HSE06 predicts that an As dangling bond (backed by one Al, one Ga and one In) with added Cl near the interface of Al2O3 on As-terminated In0.5Ga0.5As(001) (0.8 Å deep in In0.5Ga0.5As, measured from interface 2, its As-terminated (001) bottom face adjoining Al2O3) (remark: one site in one model; shallow levels aren't counted; a lower structure may be missing; the passivant doesn't stay bonded at the defect; includes a wider rearrangement of the stack; the defect moves or rebonds away from this site) has an energetically favoured charge state with E_F at the top of the In0.5Ga0.5As valence band of -1 e and a stable charge state at the CBM of In0.5Ga0.5As of -2 e.